First-principles data

At the SevenNet-0 (machine-learned potential) level, TiCrO4 [Cmmm] shows a B0 of 179 GPa.